Calculated properties

Task: estimate the r²SCAN result for TiTaB (Cmcm, No. 63).
Answer: per-atom electron population of the occupied Ti(3d) states 2.8, centroid of the occupied Ti 3d PDOS (EF = 0) -1.24 eV, per-atom electron population of the occupied Ta(5d) states 4.0, centroid of the occupied Ta 5d PDOS (EF = 0) -2.55 eV, per-atom electron population of the occupied B(2p) states 2.6 and centroid of the occupied B 2p PDOS (EF = 0) -4.32 eV

Q: What does r2SCAN+rVV10 give for RbLuCuTe3 (Cmcm, No. 63)?
A: The cell volume per atom is 31.5 Å³ per atom.

Q: What does r²SCAN give for CuTeF6 (C2/c, No. 15)?
A: The effective hole mass along a direction 23° from the a axis is 1.2 m0, the [101] hole mass is 4.8 m0 and the mh* along b is 7.8 m0.

Task: estimate the r2SCAN+U shifted to the HSE06 gap result for CrNbO4 (P2/c).
Answer: long-wavelength refractive index 2.31, optical dielectric constant 5.33, n at 589 nm 2.39, zero-frequency electronic birefringence Δn(0) 0.106, Δn(589 nm) 0.117 and Abbe number (νd) 22

Task: estimate the r²SCAN result for Cu4Au3Al (Immm, No. 71).
Answer: DOS(EF) (with SOC) 0.24 per eV per atom

Task: estimate the r²SCAN result for ZnGa4 (P4/mmm).
Answer: interband part of Im ε(ω) at a photon energy of 0.5 eV 94, interband part of Im ε(ω) at a photon energy of 0.75 eV 72, interband part of Im ε(ω) at a photon energy of 1 eV 68, interband part of Im ε(ω) at a photon energy of 1.25 eV 55, interband part of Im ε(ω) at a photon energy of 1.5 eV 39 and interband part of Im ε(ω) at a photon energy of 2 eV 27

Task: estimate the r²SCAN result for YScPdZn (P4mm, No. 99).
Answer: L* 74, CIELAB a* 5, CIELAB b* 12 and metric chroma C*ab 13

Task: estimate the r²SCAN result for Sc6AgIn3 (P2_1/m, No. 11).
Answer: partial DOS of Sc 3d states at EF per eV and Sc atom 0.79, partial DOS of Ag 4d states at EF per eV and Ag atom 0.065, partial DOS of In 5s states at EF per eV and In atom 0.015 and partial DOS of In 5p states at EF per eV and In atom 0.25

Task: estimate the HSE result for KLi2(OH)3 (P21/m).
Answer: calculated band-gap energy 6.62 eV

Task: estimate the r²SCAN result for NiRh2Te4 (Fd-3m).
Answer: unscreened Drude plasma frequency ħω_p 1.92 eV, lowest plasmon frequency 18.01 eV, solar absorptance of an opaque sample 47 %, light transmittance τv of a 10 nm layer 25 % and mean imaginary part of the interband dielectric function from 800 to 2500 nm 38

Q: What does r2SCAN+U give for PbFePuO6 (P-31c)?
A: The per-atom electron population of the occupied Pb(6s) states is 1.8, the occupied Pb 6s band center relative to the valence band maximum is -5.34 eV, the per-atom electron population of the occupied Pb(6p) states is 0.7, the occupied Pb 6p band center relative to the valence band maximum is -3.58 eV, the per-atom electron population of the occupied Fe(3d) states is 5.6 and the occupied Fe 3d band center relative to the valence band maximum is -5.95 eV.

Q: What does r2SCAN+rVV10 give for Na3TcCl7 (Cm)?
A: The TN is 9.1 K, the magnetic ordering temperature in the mean-field approximation is 13 K, the paramagnetic Curie–Weiss temperature is -13 K, the bandwidth of spin-wave excitations is 2.2 meV, the spin-wave velocity vsw (maximum) is 1.4 km/s and the minimum spin-wave velocity is 1.1 km/s.

Task: estimate the r²SCAN result for Zr3NiAl2C (Fd-3m, No. 227).
Answer: minimum Zr–C interatomic distance 2.30 Å and minimum Ni–Al interatomic distance 2.59 Å

Q: What does r²SCAN give for Sr2Ir3AuGe4 (P-4m2, No. 115)?
A: The ratio of absorption cross-section to particle volume for a small sphere suspended in water at wavelengths of 400 to 700 nm is 27 μm²/μm³ and the ratio of absorption cross-section to particle volume for a small sphere suspended in water at wavelengths of 700 to 1350 nm is 4.6 μm²/μm³.

Q: What does r2SCAN+rVV10 give for Na2HgSe2 (I4/mmm, No. 139)?
A: The distance to the convex hull is 38 meV atom⁻¹, the cohesive energy (E_coh) is 2.53 eV per atom, the ρ is 4.68 g/cm³ and the formation energy with SOC is -0.853 eV per atom.

Q: What does r²SCAN give for BiSc4N3 (P6_3/mmc, No. 194)?
A: The interband part of Im ε(ω) at a photon energy of 0.5 eV is 42, the interband part of Im ε(ω) at a photon energy of 0.75 eV is 43, the interband part of Im ε(ω) at a photon energy of 1 eV is 34, the interband part of Im ε(ω) at a photon energy of 1.25 eV is 21, the interband part of Im ε(ω) at a photon energy of 1.5 eV is 14 and the interband part of Im ε(ω) at a photon energy of 2 eV is 5.5.

Task: estimate the r²SCAN result for Sr2Au4InSn3 (P-4m2, No. 115).
Answer: unscreened Drude plasma frequency ħω_p 5.33 eV, lowest bare plasma energy over all polarisations 4.93 eV, lowest plasmon frequency 11.64 eV, −ε′/ε″ (633 nm) 0.41, solar absorptance of an opaque sample 37 % and light transmittance τv of a 10 nm layer 32 %

Task: estimate the r²SCAN result for TlFeS2 (C2/m).
Answer: elastic stiffness C44 7.6 GPa, elastic stiffness C55 8.0 GPa, elastic stiffness C66 4.2 GPa, elastic stiffness C15 1.7 GPa, elastic stiffness C25 1.4 GPa and elastic stiffness C35 -1.2 GPa

Task: estimate the r²SCAN result for Zr2AgAl (Pmmm, No. 47).
Answer: width of the hyperbolic region 0.00 eV and mean imaginary part of the interband dielectric function from 800 to 2500 nm 30

Task: estimate the r2SCAN+rVV10 result for Cs2ScPuBr6 (Fm-3m, No. 225).
Answer: cell volume per atom 35.5 Å³ per atom

Task: estimate the r²SCAN result for Na2Pd3In (R-3m, No. 166).
Answer: width of the hyperbolic region 0.00 eV and mean imaginary part of the interband dielectric function from 800 to 2500 nm 23

Task: estimate the GW (G₀W₀@r2SCAN) result for MgCdS2 (P-4m2, No. 115).
Answer: calculated Eg (direct) 3.75 eV, QP weight at the VBM 0.78, QP weight at the CBM 0.82, calculated Eg^SOC 3.73 eV and calculated direct gap Eg,dir with spin-orbit coupling included 3.73 eV

Q: What does r2SCAN+U+rVV10 give for CaPbMnBr6 (P-31c, No. 163)?
A: The valence-band separation Ev1 − Ev2 within the VBM spin channel is 0.24 eV.

Task: estimate the r²SCAN result for Y2FeRh2Ir2B4 (Fmmm, No. 69).
Answer: mean imaginary part of the interband dielectric function from 800 to 2500 nm 25